DFT results

Crystal & Case & Method & Remark & Log10 of the rate constant of crossing the barrier in s⁻¹ (from the adsorbed state, 25 °C) & Log10 of the rate constant of crossing the barrier in s⁻¹ (from the adsorbed state, 250 °C) & Log10 of the rate constant of crossing the barrier in s⁻¹ (from the adsorbed state, 600 °C) \\
\hline
α-cristobalite SiO$_2$(101) with 4.9 × 10¹⁴ OCH$_3$ cm⁻² & etch step (*O)3Si(OCH3) + HF(g) + HF(g) → (*O)3SiF + CH3OH(g) + HF(g) (HF replacing OCH3, with a second HF as the proton's relay), lateral cell size: 1.63 nm² & transition-state theory on HSE06-D3(BJ)//r²SCAN+rVV10 with a ωB97M-V cluster correction & r2SCAN+rVV10 missed its lab check on barriers & -5.6 & 1.3 & 4.9 \\